Ru4 Sb2 Ti3 in R3m, No. 160 by r2SCAN → density 8.96 g/cm³, energy above competing phases 5 meV/atom, cohesive energy 5.61 eV/atom
K1 Mn1 O8 W2 in P-1, No. 2 by r2SCAN → shear modulus 42 GPa, Young's modulus 106 GPa
Cd2 F6 Hg1 in P-3m1, No. 164, H interstitial defect (H_i) by the study of a defect in HSE06 (with r2SCAN+rVV10's lattice and size correction) → formation energy of interstitial H⁺ at the valence-band top, from H2 gas, by HSE06 -2.46 eV
Ba2 K1 La1 Pd4 in P2_1/m, No. 11 by r2SCAN → volume 29.4 Å³/atom
Co2 O8 Pt3 in R-3m, No. 166 by r2SCAN+U → bulk modulus 141 GPa
(0001)-oriented Hf7 N18 Ta5 surface in P3, No. 143 by r2SCAN → surface energy 1.97 J/m2
B1 Ni10 Pd6 in Im-3m, No. 229 by r2SCAN → energy of formation 0.05 eV/atom
Sc2W3O12 in Ia-3d by HSE06 → calculated band gap 5.71 eV
Ba2 Ir1 Ni1 O6 in P-6m2, No. 187, neutral O vacancy (V_O) by r2SCAN+U → change of the net moment by a vacancy 0.01 μB
(201)-oriented Ag2 Al2 Au1 Ga4 Li3 O12 surface in C2/m, No. 12 by r2SCAN → surface energy 1.08 J/m2
Co3 Fe1 Si2 Ti2 in Pn-3m, No. 224 by r2SCAN → volume 11.6 Å³/atom
Be1 Cu2 Si1 Te4 in Pmn2_1, No. 31 by r2SCAN+rVV10 → net moment 0.00 μB/atom